{"formula": "ordered Al0.8Ga0.2N", "sg": "Immm, no. 71", "case": "-3.6% equibiaxial strain in (001)", "xc": "DFT (r2SCAN)", "volume per atom [Å3/atom]": 8.0}
{"formula": "Sc2Te2Se", "sg": "Cc, no. 9", "xc": "DFT (PBEsol)", "volume per atom [Å3/atom]": 27.2}
{"formula": "GaB2P3", "sg": "P3m1, no. 156", "case": "pressure: 8 GPa", "xc": "DFT (PBEsol)", "volume per atom [Å3/atom]": 13.3}
{"formula": "In2Ga2AlP5", "sg": "Imm2, no. 44", "xc": "hybrid DFT (HSE06)", "volume per atom [Å3/atom]": 22.4}